Calculated properties

Formula  Case  Theory  Remark  Log10 of the rate constant of the reaction from the adsorbed state in s⁻¹ (250 °C)
non-crystalline HfO₂ with 6.7 surface OH groups per square nanometer  reaction Si(nBu)(OH)3 → C4H11O3Si* + H* (by O-H scission; Si(nBu)(OH)3 = butyltrihydroxysilane), 1.19 nm² cell, gas at 10 Pa  transition-state theory on HSE06-D3(BJ)//r2SCAN+rVV10  r2SCAN+rVV10 missed its lab check on sticking probabilities; one patch of a glass that a learned potential made; other bonds change too  10.6